spinel ZnSc2S4 was studied in r2SCAN meta-GGA, where its vibrational contribution to the free energy at 50 K equals 41 meV atom⁻¹, its vibrational contribution to the free energy at 100 K equals 39 meV atom⁻¹, its vibrational contribution to the free energy at 200 K equals 25 meV atom⁻¹, its vibrational contribution to the free energy at 298 K equals 2 meV atom⁻¹, its vibrational contribution to the free energy at 600 K equals -110 meV atom⁻¹ and its vibrational contribution to the free energy at 1000 K equals -318 meV atom⁻¹. monoclinic Sr3MgGe2O8 [C2/c] was studied in r2SCAN meta-GGA, where its vibrational contribution to the free energy at 50 K equals 61 meV atom⁻¹, its vibrational contribution to the free energy at 100 K equals 59 meV atom⁻¹, its vibrational contribution to the free energy at 200 K equals 47 meV atom⁻¹, its vibrational contribution to the free energy at 298 K equals 27 meV atom⁻¹, its vibrational contribution to the free energy at 600 K equals -71 meV atom⁻¹ and its vibrational contribution to the free energy at 1000 K equals -257 meV atom⁻¹. orthorhombic CoMnO4 [Pmc21] was studied in r2SCAN+U+rVV10, where its vibrational contribution to the free energy at 50 K equals 83 meV atom⁻¹, its vibrational contribution to the free energy at 100 K equals 82 meV atom⁻¹, its vibrational contribution to the free energy at 200 K equals 77 meV atom⁻¹, its vibrational contribution to the free energy at 298 K equals 67 meV atom⁻¹, its vibrational contribution to the free energy at 600 K equals 1 meV atom⁻¹ and its vibrational contribution to the free energy at 1000 K equals -139 meV atom⁻¹. monoclinic Cu2HgSiTe2Se2 [C2] was studied in r2SCAN+rVV10, where its vibrational contribution to the free energy at 50 K equals 26 meV atom⁻¹, its vibrational contribution to the free energy at 100 K equals 20 meV atom⁻¹, its vibrational contribution to the free energy at 200 K equals -6 meV atom⁻¹, its vibrational contribution to the free energy at 298 K equals -42 meV atom⁻¹, its vibrational contribution to the free energy at 600 K equals -196 meV atom⁻¹ and its vibrational contribution to the free energy at 1000 K equals -461 meV atom⁻¹. cubic ErAuPb [F-43m] was studied in r2SCAN meta-GGA, where its vibrational contribution to the free energy at 50 K equals 16 meV atom⁻¹, its vibrational contribution to the free energy at 100 K equals 9 meV atom⁻¹, its vibrational contribution to the free energy at 200 K equals -22 meV atom⁻¹, its vibrational contribution to the free energy at 298 K equals -64 meV atom⁻¹, its vibrational contribution to the free energy at 600 K equals -239 meV atom⁻¹ and its vibrational contribution to the free energy at 1000 K equals -531 meV atom⁻¹. monoclinic CaBe(PO4)F [P21/c] was studied in r2SCAN meta-GGA, where its vibrational contribution to the free energy at 50 K equals 94 meV atom⁻¹, its vibrational contribution to the free energy at 100 K equals 93 meV atom⁻¹, its vibrational contribution to the free energy at 200 K equals 86 meV atom⁻¹, its vibrational contribution to the free energy at 298 K equals 74 meV atom⁻¹, its vibrational contribution to the free energy at 600 K equals 6 meV atom⁻¹ and its vibrational contribution to the free energy at 1000 K equals -136 meV atom⁻¹. tetragonal Ga4SnSb2Se [I-42m] was studied in r2SCAN+rVV10, where its vibrational contribution to the free energy at 50 K equals 26 meV atom⁻¹, its vibrational contribution to the free energy at 100 K equals 21 meV atom⁻¹, its vibrational contribution to the free energy at 200 K equals -3 meV atom⁻¹, its vibrational contribution to the free energy at 298 K equals -37 meV atom⁻¹, its vibrational contribution to the free energy at 600 K equals -186 meV atom⁻¹ and its vibrational contribution to the free energy at 1000 K equals -443 meV atom⁻¹. Within r2SCAN meta-GGA, monoclinic Cs3Pb2(CO3)3I [C2/m] is found to have a vibrational contribution to the free energy at 50 K of 77 meV atom⁻¹, a vibrational contribution to the free energy at 100 K of 71 meV atom⁻¹, a vibrational contribution to the free energy at 200 K of 50 meV atom⁻¹, a vibrational contribution to the free energy at 298 K of 22 meV atom⁻¹, a vibrational contribution to the free energy at 600 K of -100 meV atom⁻¹ and a vibrational contribution to the free energy at 1000 K of -314 meV atom⁻¹. Within r2SCAN meta-GGA, rhombohedral Li3Sc3ZrSe8 [R-3m] is found to have a vibrational contribution to the free energy at 50 K of 30 meV atom⁻¹, a vibrational contribution to the free energy at 100 K of 26 meV atom⁻¹, a vibrational contribution to the free energy at 200 K of 7 meV atom⁻¹, a vibrational contribution to the free energy at 298 K of -23 meV atom⁻¹, a vibrational contribution to the free energy at 600 K of -159 meV atom⁻¹ and a vibrational contribution to the free energy at 1000 K of -397 meV atom⁻¹. Within r2SCAN meta-GGA, orthorhombic Ba2Sr2Y2Cu6O13 [Fmm2] is found to have a vibrational contribution to the free energy at 50 K of 50 meV atom⁻¹, a vibrational contribution to the free energy at 100 K of 48 meV atom⁻¹, a vibrational contribution to the free energy at 200 K of 35 meV atom⁻¹, a vibrational contribution to the free energy at 298 K of 13 meV atom⁻¹, a vibrational contribution to the free energy at 600 K of -93 meV atom⁻¹ and a vibrational contribution to the free energy at 1000 K of -292 meV atom⁻¹. Rh2Al9 [P21/c] was studied in r2SCAN meta-GGA, where its vibrational contribution to the free energy at 50 K equals 43 meV atom⁻¹, its vibrational contribution to the free energy at 100 K equals 41 meV atom⁻¹, its vibrational contribution to the free energy at 200 K equals 29 meV atom⁻¹, its vibrational contribution to the free energy at 298 K equals 7 meV atom⁻¹, its vibrational contribution to the free energy at 600 K equals -102 meV atom⁻¹ and its vibrational contribution to the free energy at 1000 K equals -304 meV atom⁻¹. Within r2SCAN+rVV10, CH5ClNO3PZn [P21/c] is found to have a vibrational contribution to the free energy at 50 K of 180 meV atom⁻¹, a vibrational contribution to the free energy at 100 K of 179 meV atom⁻¹, a vibrational contribution to the free energy at 200 K of 171 meV atom⁻¹, a vibrational contribution to the free energy at 298 K of 159 meV atom⁻¹, a vibrational contribution to the free energy at 600 K of 96 meV atom⁻¹ and a vibrational contribution to the free energy at 1000 K of -27 meV atom⁻¹. Within r2SCAN meta-GGA, Gd3BiO7 [P-1] is found to have a vibrational contribution to the free energy at 50 K of 55 meV atom⁻¹, a vibrational contribution to the free energy at 100 K of 53 meV atom⁻¹, a vibrational contribution to the free energy at 200 K of 42 meV atom⁻¹, a vibrational contribution to the free energy at 298 K of 21 meV atom⁻¹, a vibrational contribution to the free energy at 600 K of -78 meV atom⁻¹ and a vibrational contribution to the free energy at 1000 K of -267 meV atom⁻¹. E-phase TiNiSi was studied in r2SCAN meta-GGA, where its vibrational contribution to the free energy at 50 K equals 50 meV atom⁻¹, its vibrational contribution to the free energy at 100 K equals 49 meV atom⁻¹, its vibrational contribution to the free energy at 200 K equals 40 meV atom⁻¹, its vibrational contribution to the free energy at 298 K equals 21 meV atom⁻¹, its vibrational contribution to the free energy at 600 K equals -75 meV atom⁻¹ and its vibrational contribution to the free energy at 1000 K equals -260 meV atom⁻¹. layered perovskite dipotassium nickel tetrafluoride was studied in r2SCAN+U, where its vibrational contribution to the free energy at 50 K equals 40 meV atom⁻¹, its vibrational contribution to the free energy at 100 K equals 38 meV atom⁻¹, its vibrational contribution to the free energy at 200 K equals 23 meV atom⁻¹, its vibrational contribution to the free energy at 298 K equals -2 meV atom⁻¹, its vibrational contribution to the free energy at 600 K equals -119 meV atom⁻¹ and its vibrational contribution to the free energy at 1000 K equals -333 meV atom⁻¹. Within r2SCAN meta-GGA, Ra3In2O5Cl2 [I4/mmm] is found to have a vibrational contribution to the free energy at 50 K of 38 meV atom⁻¹, a vibrational contribution to the free energy at 100 K of 34 meV atom⁻¹, a vibrational contribution to the free energy at 200 K of 15 meV atom⁻¹, a vibrational contribution to the free energy at 298 K of -14 meV atom⁻¹, a vibrational contribution to the free energy at 600 K of -143 meV atom⁻¹ and a vibrational contribution to the free energy at 1000 K of -373 meV atom⁻¹. Within r2SCAN meta-GGA, orthorhombic SrPtO3 [Cmcm] is found to have a vibrational contribution to the free energy at 50 K of 64 meV atom⁻¹, a vibrational contribution to the free energy at 100 K of 63 meV atom⁻¹, a vibrational contribution to the free energy at 200 K of 53 meV atom⁻¹, a vibrational contribution to the free energy at 298 K of 37 meV atom⁻¹, a vibrational contribution to the free energy at 600 K of -51 meV atom⁻¹ and a vibrational contribution to the free energy at 1000 K of -223 meV atom⁻¹. Within r2SCAN meta-GGA, orthorhombic Ca3NbN3 [Cmcm] is found to have a vibrational contribution to the free energy at 50 K of 55 meV atom⁻¹, a vibrational contribution to the free energy at 100 K of 54 meV atom⁻¹, a vibrational contribution to the free energy at 200 K of 43 meV atom⁻¹, a vibrational contribution to the free energy at 298 K of 24 meV atom⁻¹, a vibrational contribution to the free energy at 600 K of -73 meV atom⁻¹ and a vibrational contribution to the free energy at 1000 K of -259 meV atom⁻¹. Within r2SCAN meta-GGA, tetragonal Al2IrO6 [P42/mnm] is found to have a vibrational contribution to the free energy at 50 K of 85 meV atom⁻¹, a vibrational contribution to the free energy at 100 K of 85 meV atom⁻¹, a vibrational contribution to the free energy at 200 K of 80 meV atom⁻¹, a vibrational contribution to the free energy at 298 K of 70 meV atom⁻¹, a vibrational contribution to the free energy at 600 K of 7 meV atom⁻¹ and a vibrational contribution to the free energy at 1000 K of -130 meV atom⁻¹. Within r2SCAN meta-GGA, orthorhombic lead aluminate [Ama2] is found to have a vibrational contribution to the free energy at 50 K of 76 meV atom⁻¹, a vibrational contribution to the free energy at 100 K of 74 meV atom⁻¹, a vibrational contribution to the free energy at 200 K of 64 meV atom⁻¹, a vibrational contribution to the free energy at 298 K of 46 meV atom⁻¹, a vibrational contribution to the free energy at 600 K of -40 meV atom⁻¹ and a vibrational contribution to the free energy at 1000 K of -208 meV atom⁻¹. SiS2 [P21/c] was studied in r2SCAN+rVV10, where its vibrational contribution to the free energy at 50 K equals 57 meV atom⁻¹, its vibrational contribution to the free energy at 100 K equals 54 meV atom⁻¹, its vibrational contribution to the free energy at 200 K equals 42 meV atom⁻¹, its vibrational contribution to the free energy at 298 K equals 21 meV atom⁻¹, its vibrational contribution to the free energy at 600 K equals -79 meV atom⁻¹ and its vibrational contribution to the free energy at 1000 K equals -269 meV atom⁻¹. Within r2SCAN+U, monoclinic ordered Rb0.5Na3.5CoO3 [C2/m] is found to have a vibrational contribution to the free energy at 50 K of 46 meV atom⁻¹, a vibrational contribution to the free energy at 100 K of 43 meV atom⁻¹, a vibrational contribution to the free energy at 200 K of 29 meV atom⁻¹, a vibrational contribution to the free energy at 298 K of 6 meV atom⁻¹, a vibrational contribution to the free energy at 600 K of -106 meV atom⁻¹ and a vibrational contribution to the free energy at 1000 K of -313 meV atom⁻¹. Within r2SCAN meta-GGA, triclinic CuSnF6 [P-1] is found to have a vibrational contribution to the free energy at 50 K of 52 meV atom⁻¹, a vibrational contribution to the free energy at 100 K of 49 meV atom⁻¹, a vibrational contribution to the free energy at 200 K of 37 meV atom⁻¹, a vibrational contribution to the free energy at 298 K of 15 meV atom⁻¹, a vibrational contribution to the free energy at 600 K of -90 meV atom⁻¹ and a vibrational contribution to the free energy at 1000 K of -287 meV atom⁻¹. Within r2SCAN+rVV10, C8H14O12Sr2 [P21/c] is found to have a vibrational contribution to the free energy at 50 K of 189 meV atom⁻¹, a vibrational contribution to the free energy at 100 K of 188 meV atom⁻¹, a vibrational contribution to the free energy at 200 K of 181 meV atom⁻¹, a vibrational contribution to the free energy at 298 K of 171 meV atom⁻¹, a vibrational contribution to the free energy at 600 K of 114 meV atom⁻¹ and a vibrational contribution to the free energy at 1000 K of 0.0 meV atom⁻¹.